CaF2 in Fm-3m, Ti migration by the interstitial mechanism, path: the lowest for long-range travel, charge +2 by hybrid DFT (HSE06) (remark: the supercell may bias an open shell's anisotropy; not checked against measurements) -> minimum ∂Em/∂ε_biax over orientations, (001) plane, tensile strain positive -154 meV/%, dE_m/dε for in-plane biaxial strain, (001) plane (ε > 0 in tension, max. over orientations) -61 meV/%, (∂Em/∂ε)_min over orientations, uniaxial stress along [110], tension positive -119 meV/%, maximum strain derivative of the migration barrier over orientations, uniaxial stress along [110] (tensile strain positive) 59 meV/%